According to HISS, interstitial B in α-quartz SiO2 (P3221) (net spin 0 μB at charge +3 and 1 μB at charge +2) (remark: one charge is never the lowest (negative U); an unsure charge correction; such values missed their lab check) has a vertical absorption energy for exciting an electron from the defect at charge +2 to the conduction band of 8.53 eV and a vertical optical emission energy, defect to valence band, charge +2 before capture of 0.44 eV.